Calculated properties

compound; space group; system; functional; result
NbNiP; Pnma; (210) surface; DFT-r2SCAN; "O adsorption energy (r2SCAN) -0.70 eV; C adsorption energy (r2SCAN) 2.22 eV; carbon adsorption energy minus oxygen adsorption energy with the r2SCAN meta-GGA functional 2.917 eV"
(201)-oriented Mn2FeB2 surface; P4/mbm; -; DFT-r2SCAN; O adsorption energy (r2SCAN) -1.226 eV
(110)-oriented A-site-ordered perovskite SrCu3Fe4O12 surface; -; -; DFT-r2SCAN; "O adsorption energy (r2SCAN) 2.583 eV; r2SCAN-calculated adsorption energy E_ads for OOH 3.49 eV; ΔE(O*) − ΔE(OOH*) computed with r2SCAN -0.91 eV"
(010)-oriented Fe5Pd surface; Cmmm; -; DFT-r2SCAN; "O adsorption energy (r2SCAN) -1.14 eV; N adsorption energy (r2SCAN) -1.19 eV; nitrogen adsorption energy minus oxygen adsorption energy with the r2SCAN meta-GGA functional -0.054 eV"
(112)-oriented LaAu2Al2 surface; P4/nmm; slab: large; DFT-r2SCAN; O adsorption energy (r2SCAN) -2.56 eV
(130)-oriented Nb3GaC surface; Cmcm; -; DFT-r2SCAN; O adsorption energy (r2SCAN) -2.513 eV
(111)-oriented Mo4Co2C surface; Fd-3m; -; DFT-r2SCAN; "O adsorption energy (r2SCAN) -1.51 eV; C adsorption energy (r2SCAN) 2.03 eV; carbon adsorption energy minus oxygen adsorption energy with the r2SCAN meta-GGA functional 3.54 eV"
(110)-oriented B2 FeRh surface; -; -; DFT-r2SCAN; O adsorption energy (r2SCAN) -0.514 eV